Computed values

formula & space group & method & formation enthalpy [eV/atom] \\
\hline
TaNb5C3Te6 & Cm & BEEF-vdW & -0.5 \\